Computed values

According to revTPSS, a Ga dopant on a Fe site in V6FeNi (Pm-3, no. 200) (site fraction 1/4) (remark: doubtful: it includes the strain energy of another functional's geometry) has a substitution energy of -0.08 eV. At the HSEsol level, a 2D slab of CoNiBr4 (C2/m, no. 12) (2L) shows a net magnetic moment of 0.83 μB per atom. According to PBE, a 2D slab of skippenite (Bi2Se2Te) (R-3m, no. 166) (2L) has an ionization potential of 5.60 eV. According to r²SCAN, a (001)-oriented Zn2C surface (P42/mnm, no. 136) (6.6 Å thick) has a mean distance to the nearest neighbour of 1.953 Å, a distance between the film's outermost nuclei of 4.715 Å and a shortest distance between two atoms of 1.896 Å. At the PBE+D3(BJ) level, a 2D slab of ordered SnS1.75Se0.25 (Pm, no. 6) (2L) (remark: doubtful) shows an electron affinity of 5.32 eV. According to r²SCAN, Fe substituting for Mo in Ti3MoSi4 (Pmmm) (under -1.5% of biaxial strain in the (010) plane (on the ordered crystal's own axes), 1 in 4) has a substitution energy of 0.50 eV. At the PBE level, the (10-10) surface of Ti (P6/mmm) (14.5 Å film) shows a mean distance to the nearest neighbour of 2.661 Å, a distance between the film's outermost nuclei of 12.90 Å and a shortest distance between two atoms of 2.582 Å. At the r²SCAN level, the neutral O vacancy (site 4 of 4) in HfVO4 (P21, no. 4) (supercell of 24 atoms) shows a mean outward shift of the defect site's first shell of neighbours of 0.186 Å and a largest shift of a host atom of 0.252 Å. According to PBE, SnSi2Ge3 (P3m1, no. 156) has a lattice constant a of 4.107 Å and a lattice constant c of 10.09 Å. According to PBE+D2, the (001) surface of GaAl2 (I4/mmm) (11.7 Å film) (remark: doubtful) has a density of states within about 0.2 eV of the Fermi level of 0.393 states/eV per atom. According to PBE+D3(BJ), a neutral Al interstitial in ordered AlTe0.5Se0.5 (R3m, no. 160) (supercell of 52 atoms) has a largest shift of a host atom of 1.647 Å. At the rev-vdW-DF2 level, a 2D slab of orthorhombic germanium selenide (2L) shows a mean distance to the nearest neighbour of 2.558 Å, a height between the outermost atoms of 8.145 Å and a mean spacing of the layers of 5.552 Å.